Computed values

Compound & Space group & System & Functional & Remark & Result \\
\hline
amorphous SiBCN containing 8 atomic percent hydrogen (modeled as Si$_{28}$B$_{24}$N$_{54}$C$_{8}$H$_{10}$) & - & one N2 molecule, bottleneck of a single cell, ring of 8 Si + 3 B + 11 N, center 1.91 Å from nearest unperturbed host atom, min. contact N–H 2.21 Å & r2SCAN on r2SCAN+rVV10 geometries & not checked against measurements; the glass is a bond-switching model; for the intact gas, which may also react with the glass & permeation barrier (highest point on the lowest-barrier path through the glass, relative to the free gas) 1.47 eV \\
SiOCH, modeled as methylated amorphous SiO$_{2}$ with 2.8 Si-CH$_{3}$ and 1.4 OH per nm² & - & reaction O-H* + CoCp(CO)2 → O-Co(CO)2* + CpH (CoCp(CO)2 = dicarbonyl(cyclopentadienyl)cobalt), cell footprint 1.45 nm², gas pressure set to 10 Pa & transition-state theory on HSE06-D3(BJ)//r2SCAN+rVV10 & r2SCAN+rVV10 missed its lab check on sticking probabilities; a structure isn't fully relaxed; one patch of a glass that a learned potential made; the slab may have a lower form & log10 of the net turnover frequency in s⁻¹ at 150 °C, neglecting competing reactions -12.9; log10 of the net turnover frequency in s⁻¹ at 250 °C, neglecting competing reactions -10.6; log10 of the net turnover frequency in s⁻¹ at 350 °C, neglecting competing reactions -9.1; log10 of the net turnover frequency in s⁻¹ at 450 °C, neglecting competing reactions -7.9 \\
gas-phase EI fragmentation pathway GeCl$_{4}$ + e⁻ → GeCl$_{3}$ + Cl⁺ + 2e⁻ & - & - & ωB97M-V//ωB97X-D3(BJ) & not checked against measurements & thermochemical threshold at 0 K 16.76 eV \\
ZnTe & F-43m & interstitial Si & DFT-HSE06 & a lower state may be missing; spin-orbit coupling matters here, and is left out; this method missed its lab check & (2+/0) level relative to the valence band maximum 1.20 eV; (2+/0) level's depth below the conduction band minimum 1.13 eV \\
zinc-blende BP & F-43m & Si on P's site, in the growth that favours it most, with chemical potentials relative to the elements of 0 eV for Si and -0.7 eV for P & r2SCAN with HSE06 band edges & not checked against measurements & defect formation energy ΔH$_{D}$,q (q = 0, E$_{F}$ = E$_{V}$) 1.54 eV; defect formation energy ΔH$_{D}$,q (q = -1, E$_{F}$ = E$_{V}$) 1.75 eV; formation energy (E$_{F}$ = E$_{g}$/2) 0.77 eV \\
gaseous SiH(NMe2) & - & name: (dimethylamido)hydridosilicon & r2SCAN-D4//ωB97X-D3(BJ) & not checked against measurements; more diffuse functions might bind the anion more; the ion is at best metastable & AEA 0.28 eV; vertical detachment energy of the anion 0.42 eV \\
wz-Al$_{0.75}$Sc$_{0.25}$N with a cation-site La concentration of 16.7% & - & (0001) thin film under 0% biaxial strain, one quasirandom Al$_{28}$Sc$_{12}$La$_{8}$N$_{48}$ supercell & DFT-r2SCAN & not checked against measurements & v$_{L}$ along c at constant D 7.61 km s⁻¹ \\
layered hexagonal (held flat) GaN with Sc on 41.7% of the cation sites & - & clamped to the wurtzite phase's (0001) plane at -2% biaxial strain, one quasi-random Ga28Sc20N48 cell & r2SCAN+rVV10 & not checked against measurements & a-axis lattice constant 3.266 angstrom; c-axis length 4.950 angstrom \\
clean tungsten (110) surface & - & reaction Si(nPr)(OMe)3 → C6H15O3Si* + H* (by C-H scission; Si(nPr)(OMe)3 = trimethoxy(propyl)silane), 1.13 nm² periodic slab model & r2SCAN+rVV10 & this method missed its lab check on barriers; the adsorbed molecule has a nearly broken bond & barrier height measured from the adsorbed state 0.49 eV \\
hydroxylated monoclinic HfO2(001), with 7.6 bridging OH per nm² & - & reaction O-H* + Si2Cl6 → O-Si(SiCl3)Cl2* + HCl (first ligand exchange; SiCl3 = trichlorosilyl), 1.06 nm² cell & r2SCAN+rVV10 & not checked against measurements; other bonds change too & energy change on going from the separated reactants to the separated products -1.67 eV; reaction energy from separated reactants to adsorbed products, before desorption -1.82 eV; E$_{des}$ of the gaseous product 0.15 eV \\
BF3 adsorbed on bare TiN(100) & - & coverage 0.86 per nm², intact & rev-vdW-DF2 & the same calculation in r2SCAN+rVV10 missed its lab check & adsorbate binding energy E$_{b}$ (more negative = stronger binding) -1.64 eV \\
pseudomorphic Co/Ag(100) & - & - & r2SCAN+rVV10 & this method missed its lab check on wetting; the reference is hcp Co, though this method puts fcc lower & differential formation energy per atom of monolayer 1, unstrained bulk metal reference (wetting if negative) 1.26 eV; formation energy per atom of monolayer 2 relative to the unstrained bulk metal -0.13 eV; formation energy per atom of monolayer 3 relative to the unstrained bulk metal 0.20 eV; change in surface energy on adding the first monolayer, relative to the bulk metal 2.42 J m-2 \\
NH$_{3}$ on the bare surface of amorphous InGaZnO$_{4}$ & - & undissociated, 0.86 molecules/nm² & r2SCAN+rVV10 & one small patch, and a learned potential made the glass & shortest bond from adsorbate N to surface Zn 2.04 angstrom; d$_{min}$(H···O) for N-H···O hydrogen bonds donated by the adsorbate 1.90 angstrom; largest N-H bond length change, adsorbed minus free molecule 0.024 angstrom \\
Ru(0001)-p(2×2)-O (θ = 1/4, hcp sites) & - & surface Ru atom (bonded to H, O and 9 Ru; 1.1 Å below the adsorbate-free surface's top heavy atom) beside the adsorbed product of the step Pt(MeCp)Me3 → C9H15Pt* + H* (Pt(MeCp)Me3 dissociates at a C-H bond of the ring's methyl), surface coverage 0.99 nm⁻² & RPBE ΔSCF on r2SCAN+rVV10 geometries & its lab check passed, but had no case like this; the product may have lower forms & Ru 3d5/2 core-level binding energy (CLBE, Fermi-level reference, aligned to one measured peak) 279.99 eV; XPS chemical shift of Ru 3d5/2 from the substrate component -0.01 eV \\
bare, unpassivated (001) surface of the C54 polymorph of TiSi$_{2}$ & - & surface Si atom (bonded to 2 Si and 4 Ti, and to Zr of the adsorbate; 0.1 Å below the adsorbate-free surface's top heavy atom; one of 2 alike) beside intact adsorbed ZrCl4, surface coverage 0.64 nm⁻² & PBEsol ΔSCF on r2SCAN+rVV10 geometries & its lab check passed, but had no case like this; the thin slab distorts; the surface is metastable, as it has a lower form; partly dissociated, with a bond stretched by over 18% & Si 2p3/2 core-level binding energy (CLBE, Fermi-level reference, aligned to one measured peak) 99.09 eV; XPS chemical shift of Si 2p3/2 from the substrate component -0.06 eV \\
single Co adatom on Pt(111) covered by one pseudomorphic Ag layer & - & - & transition-state theory on PBEsol & not checked against measurements; the added element's arrangement is assumed; only a scale, as the barrier is under 3 kT & adatom hop rate per path along the easy diffusion direction at 25 °C 1.4e+11 s⁻¹; adatom hop rate per path along the easy diffusion direction at 100 °C 2.5e+11 s⁻¹; adatom hop rate per path along the easy diffusion direction at 250 °C 4.7e+11 s⁻¹; adatom hop rate per path along the easy diffusion direction at 400 °C 6.7e+11 s⁻¹ \\
S segregated to the Σ75 (3 -4 0)/(2 -11 10) asymmetric grain boundary (52.2°) in fcc Cu & - & lowest-energy structure located, 4.17 solutes per nm² & DFT-r2SCAN & not checked against measurements; the solute changed the boundary's structure; a lower structure may exist & segregation energy per solute, mean, from its most favourable site in bulk Cu (negative if bound) -1.11 eV \\
bare Ir(111) & - & Se atom (bonded to 3 Ir of the surface) of reacted H2Se (split into Se (on Ir) and 2 × H (on Ir)), coverage 0.98 per nm² & r2SCAN on r2SCAN+rVV10 geometries & other products may be lower & Bader effective charge of selenium in the ground state -0.02 e; net Bader charge of the core-ionized selenium atom, core-hole charge included -0.12 e; number of electrons gained by the adsorbate on core-hole formation from Bader analysis, which overestimates the charge transfer 1.10 \\
gaseous NbBr4 & - & p = 10 Pa, p(N$_{2}$) = 100 Pa & unimolecular rate theory on PBE0-D3(BJ) & the same calculation in ωB97M-V missed its lab check on main-group rates & upper-limit log10 k$_{tot}$ (k$_{tot}$ in s⁻¹), single-step unimolecular dissociation, all channels, 100 °C -30.3; upper-limit log10 k$_{tot}$ (k$_{tot}$ in s⁻¹), single-step unimolecular dissociation, all channels, 200 °C -20.6; upper-limit log10 k$_{tot}$ (k$_{tot}$ in s⁻¹), single-step unimolecular dissociation, all channels, 300 °C -14.5; upper-limit log10 k$_{tot}$ (k$_{tot}$ in s⁻¹), single-step unimolecular dissociation, all channels, 400 °C -10.4 \\
amorphous Si$_{3}$N$_{4}$ surface with 4.3 NH$_{2}$ and 4.3 NH groups per nm² & - & surface N atom (bonded to 3 Si; 3.7 Å below the adsorbate-free surface's top heavy atom) beside intact adsorbed ZrCp(NMe2)3, surface coverage 0.86 nm⁻² & r2SCAN ΔSCF on r2SCAN+rVV10 geometries & its lab check passed, but had no case like this; one small patch, and a learned potential made the glass; the surface is metastable, as it has a lower form; partly dissociated, with a bond stretched by over 18%; a bond of the surface opens & N 1s core ionization energy (relative to the vacuum level of the surface with no adsorbate, calibrated using one experimental peak) 401.24 eV; XPS chemical shift of N 1s from the substrate component 0.22 eV; initial-state contribution to the N 1s core-level shift relative to the substrate peak 0.47 eV; screening component of the substrate-referenced nitrogen 1s binding-energy shift -0.25 eV \\
dissociative ionization of gas-phase RhClBr by electron impact to give RhBr⁺ + Cl + 2e⁻ & - & - & CCSD(T)//ωB97X-D3(BJ) & not checked against measurements & thermochemical threshold at 0 K 11.80 eV \\
surface reaction CH$_{2}$C(O)CC(CH)O(ads) + O(ads) → CH$_{2}$C(O)CC(C)O(ads) + OH(ads) on Mo(110) & - & - & harmonic transition-state theory on r2SCAN+rVV10//rev-vdW-DF2 & the same calculation in rev-vdW-DF2 missed its lab check on barriers & 200 °C forward rate constant per site at unit coverages, log10(k/s⁻¹) -1.8; 300 °C forward rate constant per site at unit coverages, log10(k/s⁻¹) 0.7; 400 °C forward rate constant per site at unit coverages, log10(k/s⁻¹) 2.4; lg(k$_{rev}$/s⁻¹) at 300 °C, site-normalised, unit coverages 7.4 \\
the gas-phase dissociation CrO2HEt → CrO2Et + H & - & - & PBE0-D3(BJ)//ωB97X-D3(BJ) & not checked against measurements; the double hybrid and the other functionals disagree & BDE at 0 K 2.02 eV \\
AlH$_{2}$I on the Al/Rh-terminated (110) surface of RhAl & - & - & rev-vdW-DF2 & this method missed its lab check on binding energies; a bond is so stretched that an adsorbate may be little more than its pieces; some starts fell apart, so it may be short-lived & adsorption Gibbs free energy ΔG$_{ads}$(T, p) at T = 200 °C and p = 10 Pa, harmonic approximation -1.98 eV; adsorption Gibbs free energy ΔG$_{ads}$(T, p) at T = 300 °C and p = 10 Pa, harmonic approximation -1.74 eV; adsorption Gibbs free energy ΔG$_{ads}$(T, p) at T = 400 °C and p = 10 Pa, harmonic approximation -1.49 eV \\
CuI* → Cu* + I* on Al-terminated θ-CuAl$_{2}$(001) & - & - & harmonic transition-state theory on RPBE//rev-vdW-DF2 & the surface itself rearranges; the saddle has no imaginary mode on a rigid slab & lg(k$_{rev}$/s⁻¹) at 300 °C, site-normalised, unit coverages 11.5 \\
freestanding (10-10)-oriented film of wurtzite AlN (P63mc, 6 cation layers thick) & - & biaxially strained by -2%, no adsorbates & HSE06 on r2SCAN+rVV10 geometries & not checked against measurements; the k-mesh can miss a band edge & ionisation energy (mean of both faces) 6.44 eV; electron affinity averaged over both surfaces 2.43 eV; calculated E$_{gap}$ (counting any surface states) 4.0 eV \\
unpassivated, adsorbate-free Ge(001) surface, 2×1 & - & reaction SiHCl3(g) → SiCl3* + H* (dissociative adsorption) at the two atoms of one dimer (bare Ge and bare Ge), 2.56 nm² simulation cell & transition-state theory on HSE06-D3(BJ)//r2SCAN+rVV10 & r2SCAN+rVV10 missed its lab check on barriers & log10 of the gas-surface reaction rate in s⁻¹ per free site at a reactant gas pressure of 1 Torr and 300 °C 0.7; log10 of the gas-surface reaction rate in s⁻¹ per free site at a reactant gas pressure of 1 Torr and 400 °C 0.8; log10 of the gas-surface reaction rate in s⁻¹ per free site at a reactant gas pressure of 1 Torr and 500 °C 0.9; log10 of the rate constant in s⁻¹ from the adsorbed state at 300 °C 6.4; log10 of the rate constant in s⁻¹ from the adsorbed state at 400 °C 7.2; log10 of the rate constant in s⁻¹ from the adsorbed state at 500 °C 7.8 \\
rock salt GaN with compensating vacancies on 2.08% of the cation sites and compensating vacancies on 2.08% of the N sites & - & Ga$_{47}$N$_{47}$ supercell, cell shape and volume relaxed to zero stress & r2SCAN+rVV10 & - & V per cation 18.77 Å3 \\
superlattice of alternating (110) layers of perovskite SrTiO$_{3}$ and LaAlO$_{3}$ & - & period of 3 + 1 cation planes, relaxed to zero stress & DFT (LDA) & not checked against measurements & E − 0.75 E(perovskite SrTiO$_{3}$) − 0.25 E(perovskite LaAlO$_{3}$) 28.5 meV per formula unit \\
gas-phase negative ion formation via e⁻ + BCl$_{3}$ → BCl$_{2}$⁻ + Cl & - & - & B2GP-PLYP-D3(BJ)//ωB97X-D3(BJ) & not checked against measurements & thermochemical threshold at 0 K 3.78 eV \\
cyclo[CH2CH2CH2CH2CH2CH] adsorbed on Mo/N-terminated β-Mo2N(001) & - & - & RPBE//rev-vdW-DF2 & the same calculation in rev-vdW-DF2 missed its lab check & formation energy w.r.t. CH$_{4}$(g) + H$_{2}$(g) 5.74 eV \\
vapor-phase oxidative addition (OA) step RhCl(CO) + HCl → RhHCl$_{2}$(CO) & - & - & r2SCAN-D4//ωB97X-D3(BJ) & the same calculation in ωB97M-V missed its lab check on transition metals' reaction enthalpies & enthalpy of reaction at 298 K -129.9 kJ/mol \\